Simulation summary

[ωB97M-V//ωB97X-D3(BJ)] gaseous Zr(OMe)3(OH2), name: aquatrimethoxozirconium (remark: not checked against measurements): adiabatic ionization energy = 4.53 eV
[HSE06 hybrid DFT] monoclinic hafnium oxide, Mo_{Hf} defect, charge -3, spin 1/2, about C1 symmetry, nucleus: Hf with 7 O at 1.99 to 2.41 Å and 1 Mo at 2.74 Å, 2.74 Å from the atom with the most spin (remark: this charge is never the stable one): Voronoi spin population of the atom = -0.077 electrons, s-projected spin magnetization within the atom's PAW sphere = -0.001 electrons, p-projected spin magnetization within the atom's PAW sphere = -0.001 electrons, integrated d spin density inside the atomic PAW sphere = -0.065 electrons
[CCSD(T) with measured sublimation enthalpies] reaction of RuO4 gas with 2 N2H4 gas to form solid ruthenium, 2 N2(g) and 4 H2O(g): enthalpy of reaction at 298 K = -9.97 eV
[r2SCAN meta-GGA] amorphous indium gallium zinc oxide with an atomic ratio of In:Ga:Zn = 10:1:1, O atom (bonded to 3 In; 2.93 Å from the defect) at an O vacancy holding two H (charge +2; as one H on metal and a hydroxyl; the missing O was bonded to 3 In; nearest metals In at 1.8 Å, In at 2.3 Å, In at 2.3 Å, In at 3.2 Å and In at 3.6 Å) (remark: such values missed their lab check; a learned potential made the glass): ¹⁷O quadrupole coupling C_Q (eQV_zz/h) = 5.89 MHz, quadrupole asymmetry parameter η = 0.32
[r2SCAN ΔSCF on HSE06 geometries] HfO2/Si(001) stack, Hf atom (bonded to 5 O at 2.01 to 2.11 Å; 3.6 Å into the amorphous HfO2 from the interface) in a stack (remark: atoms' shifts narrowly missed their lab check; one small model of the interface; a final state kept from drawing electrons into an empty level; the frozen core made Hf's shifts 21% too large in test molecules): Hf 4f core-electron binding energy shift (ΔCEBE), with the a-HfO2 interior average set to zero = 0.36 eV
[r2SCAN-D4//ωB97X-D3(BJ)] ligand-exchange pathway from WF6 + BCl3 to WClF5 + BCl2F in the gas phase (remark: not checked against measurements): enthalpy of the singlet transition state for step 2 of 2 relative to the separated reactants at 298 K = 55.7 kJ mol⁻¹
[B2GP-PLYP-D3(BJ)//ωB97X-D3(BJ)] gas-phase dissociative attachment (e + CF2ClCF2Cl → F + CF2ClCFCl⁻, anion made up of weakly associated fragments), parent molecule: 1,2-dichlorotetrafluoroethane (remark: not checked against measurements): thermochemical threshold at 0 K = 2.28 eV
[LAK on r2SCAN geometries] a-InGaZnO4 (cooling rate 3 K/ps), O atom (neighbours Zn at 1.94 Å (which has 5 O), Zn at 2.01 Å (4 O), In at 2.13 Å (5 O), Zn at 2.14 Å (4 O); 2.44 Å from the defect) at interstitial H (charge -1; as H on metal; nearest metals Zn at 1.6 Å, Zn at 1.7 Å, Ga at 2.7 Å, In at 2.9 Å and In at 3.3 Å) (remark: such values missed their lab check; a learned potential made the glass; usually not the lowest form at this charge; the sign means little, as η is near 1): ¹⁷O quadrupole coupling C_Q (eQV_zz/h) = -2.88 MHz, quadrupole asymmetry parameter η = 0.93
[r2SCAN meta-GGA] threefold-coordinated Si with a dangling bond and three Si neighbours near the interface of SiO2 with Si0.75Ge0.25(001) pseudomorphically strained to Si, 0.8 Å into the Si0.75Ge0.25 from interface 2, total charge 0, reaction: Si• + H2O → Si-OH + H (remark: one path at one site in one model; the bonds that change differ from those named; the released atom ends up bonded, not free; not checked against measurements): reverse energy barrier = 0.95 eV
[harmonic transition-state theory on RPBE//rev-vdW-DF2] reaction Ti(C6H6)* → Ti* + C6H6* on Al-terminated Al3Ti(110) (remark: the saddle has no imaginary mode on a rigid slab): log10(k_f/s⁻¹) at 200 °C = -7.9, log10(k_f/s⁻¹) at 300 °C = -4.1, log10(k_f/s⁻¹) at 400 °C = -1.4, log10 k_b (s⁻¹ per site, unit coverages) at 300 °C = 9.1
[r2SCAN meta-GGA] amorphous In-Zn oxide (In:Zn = 5:1), O atom (bonded to 3 In and 1 Zn; 3.86 Å from the defect) at an O vacancy holding one H (charge +1; as H on metal; the missing O was bonded to 4 In and 1 Zn; nearest metals Zn at 1.9 Å, In at 2.4 Å, In at 2.6 Å, In at 2.8 Å and In at 2.8 Å) (remark: such values missed their lab check; a learned potential made the glass): ¹⁷O quadrupole coupling C_Q (eQV_zz/h) = -1.78 MHz, quadrupole asymmetry parameter η = 0.64
[rev-vdW-DF2] NH3* + Br* → NH2* + HBr* over the Al-terminated γ-TiAl (110) surface (remark: not checked against measurements): surface reaction energy ΔE, each adsorbate in its own cell = 1.02 eV
[DFT (PBEsol)] adsorbed cobalt cluster of 5 atoms on clean GaN(10-10), most stable configuration found, no reaction with the surface (remark: the same calculation in r2SCAN+rVV10 missed its lab check; its magnetic state differs between methods): binding energy per atom relative to isolated adatoms (positive = bound) = 1.38 eV, single-atom removal energy, referenced to an isolated adatom on the surface = 1.79 eV, formation energy per atom relative to the bulk metal = 1.61 eV, average binding energy per atom of the supported cluster, free-atom reference (positive = bound) = 4.21 eV, E_frag (3 + 2 atoms, fragments adsorbed) = 1.18 eV
[r2SCAN meta-GGA] polar orthorhombic (Pca21) Hf0.5Zr0.5O2 with Y on 6.25% of the cation sites, Ti on 3.12% of the cation sites and compensating vacancies on 1.56% of the O sites, stress-free, one quasi-random Zr15Hf14Y2TiO63 cell, uniform polarization reversal with the polar and spacer layers swapping roles (remark: the same calculation in r2SCAN+rVV10 missed its lab check; real films switch at far lower fields): intrinsic E_c from the steepest slope of the path (forward) = 9.4 MV/cm, E_c,int from the path's maximum slope, backward direction = 8.1 MV/cm
[r2SCAN ΔSCF] amorphous indium gallium zinc oxide with an atomic ratio of In:Ga:Zn = 4:1:1, O atom (neighbours Zn at 1.88 Å (which has 4 O), Zn at 1.95 Å (5 O), In at 2.10 Å (5 O); 2.62 Å from the defect) at interstitial H (charge -1; as H on metal; nearest metals In at 1.8 Å, In at 2.5 Å, In at 2.9 Å, Zn at 3.3 Å and Zn at 3.5 Å) (remark: not checked against measurements; a learned potential made the glass; usually not the lowest form at this charge; includes a lasting rearrangement of the glass; without the cell's charged background, about 0.2 eV higher per unit of positive charge): O 1s chemical shift in binding energy, referenced to the average of all O sites in the defect-free film = -0.51 eV
[harmonic transition-state theory on RPBE//rev-vdW-DF2] dissociation step MoO2(NH3)Br(ad) → MoO2Br(ad) + NH3(ad) on β-Mo2N(001) with mixed Mo/N termination (remark: the program warned about an electronic state): log10 k_b (s⁻¹ per site, unit coverages) at 300 °C = 6.2
[ωB97M-V//r2SCAN+rVV10] AlCl3 adsorbed on AlN(0001), with NH2 on three in four of the top Al atoms and NH3 on the rest, coverage 1.00 per nm², intact (remark: not checked against measurements; the slab has an unscreened polarization field): adsorption energy referenced to half a gas-phase Al2Cl6 molecule = -1.84 eV
[PBE0-D3(BJ)//ωB97X-D3(BJ)] gas-phase dissociation RhCp(CO)(PMe3) → RhCp(PMe3) + CO (remark: not checked against measurements; a ground state's spin is unsure): bond dissociation energy at 0 K = 2.64 eV
[r2SCAN+rVV10] single Pd atom adsorbed on Cu(111), no reaction with the surface (remark: this method missed its lab check): binding energy relative to the free atom (positive = bound) = 3.55 eV
[DFT-LDA] Sb-doped polar orthorhombic Hf0.5Zr0.5O2 (Pca2₁) with Sb on 6.25% of cation sites and charge-compensating vacancies on 1.56% of O sites, zero stress, single Hf15Zr15Sb2O63 SQS, single domain, axis 1 ∥ long axis, axis 3 ∥ P (fluorite reference) (remark: not checked against measurements): C11 = 382 GPa, C22 = 368 GPa, C33 = 358 GPa, C23 = 125 GPa, C13 = 124 GPa, C12 = 157 GPa
[scalar-relativistic ωB97M-V] isolated neutral Rb–Ir diatomic system, spin-polarized (unrestricted), lowest state found (remark: unlike r2SCAN's): net number of unpaired spins at a separation of 2 Å = 0.00
[transition-state theory on ωB97M-V//PBE0-D3(BJ)] the gas-phase reaction TaF4(NEt2) → TaHF4 + EtN=CHMe (remark: not checked against measurements; the saddle lies below the separated products): log10(k∞/s⁻¹) at 200 °C = -5.6, log10(k∞/s⁻¹) at 300 °C = -2.3, log10(k∞/s⁻¹) at 400 °C = 0.0
[RPBE + Boltzmann transport] hcp zinc [P63/mmc]: electron-phonon resistivity at 373 K along [100] = 9.33 uOhm cm, electron-phonon resistivity at 373 K along [001] = 13.1 uOhm cm, phonon-limited electrical resistivity at 373 K, averaged over directions = 10.3 uOhm cm
[scalar-relativistic PBE0] isolated neutral Co–Nb diatomic system, state: lowest found, energy reference: free atoms (remark: not checked against measurements): interaction potential at an internuclear distance of 1.2 Å = 32.98 eV, interaction potential at an internuclear distance of 1.3 Å = 17.99 eV, interaction potential at an internuclear distance of 1.4 Å = 9.145 eV, interaction potential at an internuclear distance of 1.5 Å = 4.099 eV, interaction potential at an internuclear distance of 1.6 Å = 1.345 eV, interaction potential at an internuclear distance of 1.8 Å = -0.699 eV